Formula & Symmetry & System & Functional & Result \\
\hline
BaPdSi & P213, no. 198 & - & PBEsol & ΔHf -0.7 eV/atom \\
RbGaPH(11-20) surface & P3m1, no. 156 & 5.9 Å film & LDA & computed energy band gap 1.1 eV \\